When a (100)-oriented AlCu3Pt4 surface (C2/m, No. 12) (5.9-Å-thick slab) is calculated with PBEsol, the specific surface energy is 2.1 J m-2.

We ran r2SCAN+D3(BJ) on a sheet of ScPoBr (Pmmn) (2 layers) and found that its IP is 4.9 eV.

When As substituting for S (4-fold site) in Sc2MnS4 (C2/m) (1 in 16) is calculated with r²SCAN, the net spin magnetisation per cell is 0.994 Bohr magnetons and the maximum local spin moment is 4.408 Bohr magnetons.

We ran PBEsol on a (10-10)-oriented Pt2CoRh surface (R-3m, No. 166) (7.8-Å-thick slab) and found that its net magnetic moment μ is 0.6 Bohr magnetons per atom.

When a (10-10)-oriented Al3CoSc2 surface (P6_3/mmc, No. 194) (4.5-Å-thick slab) is calculated with PBEsol, the work function Φ is 3.5 eV.

When a (100)-oriented NbEuNaKO5 surface (P4/nmm, No. 129) (8.5-Å-thick slab) is calculated with PBEsol, the net magnetic moment μ is 0.7 Bohr magnetons per atom.

When a (110)-oriented CoTa surface (Cmcm, No. 63) (4.2-Å-thick slab) is calculated with HSE06, the density of states N(E) averaged over approximately E_F ± 0.2 eV is 0.573 states/eV per atom.

When a neutral Si vacancy (site 5 of 6) in Si11C (P-4m2) (48-atom cell) is calculated with SCAN, the density of states N(E) averaged over approximately E_F ± 0.4 eV is 0.116 states/eV per atom.

When neutral N at an interstitial site in Ga9Co2Ba (P6/mmm, No. 191) (24-atom simulation cell) is calculated with r²SCAN, the maximum change in position of a host atom is 0.144 Å.

We ran GAM on a neutral Y-on-Pt antisite (4-fold site) in Y2FePt3Ge4 (P-4m2) (30-atom cell) and found that its density of states N(E) averaged over approximately E_F ± 0.4 eV is 0.604 states/eV per atom, its spin polarisation in the vicinity of the Fermi level is -28.88 % and its maximum local spin moment is 2.586 Bohr magnetons.

When Sn4Ag (C2/m, No. 12) is calculated with SCAN+rVV10, the density of states N(E) averaged over approximately E_F ± 0.4 eV is 0.418 states/eV per atom.

When SnNiNa2O4 (P2/m, No. 10) is calculated with r²SCAN, the theoretical largest energy gap near the Fermi level is 1.881 eV and the theoretical energy of the lowest unoccupied state relative to the highest occupied state is 1.881 eV.

When FeZrSb (P6_3mc, No. 186) is calculated with HSE06 (remark: doubtful: it includes the strain energy of another functional's geometry), the formation energy from the elements is -0.4 eV/atom.

When AlCrSe3 (Cmc2_1, No. 36) is calculated with r2SCAN+rVV10, the lattice parameter a is 3.774 Å, the cell length b is 19.37 Å, the c lattice constant is 6.138 Å, the mass per unit volume is 4.677 g cm⁻³, the average nearest-neighbor distance is 2.403 Å and the mean interatomic distance between aluminum and its 4 nearest neighbouring atoms is 2.383 Å.

When a (100)-oriented Ag5MgSr surface (I-4m2, No. 119) (7.2-Å-thick slab) is calculated with MS-B86bl (remark: doubtful: it includes the strain energy of another functional's geometry), the specific surface energy is 0.8 J m-2.

When SnPd3Mg2 (P-3m1, No. 164) is calculated with PBEsol, the density of states N(E) averaged over approximately E_F ± 0.2 eV is 0.346 states/eV per atom, the Voigt–Reuss–Hill shear modulus is 38.02 GPa, the VRH-averaged elastic modulus E is 103.3 GPa, the single-crystal elastic constant C11 is 196.2 GPa, the single-crystal elastic constant C12 is 93.05 GPa and the single-crystal elastic constant C13 is 73.81 GPa.